Computed values

crystal & system & functional & remark & atoms-in-molecules (AIM) charge of the reacting O atom at the transition state [e] & atoms-in-molecules (AIM) charge of the reacting Si atom at the transition state [e] & atoms-in-molecules (AIM) charge of the reacting Hf atom at the transition state [e] & atoms-in-molecules (AIM) charge of the reacting N atom at the transition state [e] \\
\hline
amorphous SiO2 with 4.1 OH per nm² & reaction O-[C4H12NSi]* + HfCp(NMe2)3 → O-Hf(C5H5)(NMe2)2* + [C4H12NSi]NMe2 (HfCp(NMe2)3 = (cyclopentadienyl)tris(dimethylamido)hafnium) at a full inhibitor layer of bis(dimethylamino)dimethylsilane (bound by SiMe2(NMe2)2 + H* → SiC4H12N* + C2H7N; 2.1 per nm²), less one molecule per cell,, 1.45 nm² cell & r²SCAN+rVV10 & one patch of a glass that a learned potential made; the reference layer relaxed to a lower form; the slab has a lower form & -1.68 & 3.05 & 2.36 & -1.28 \\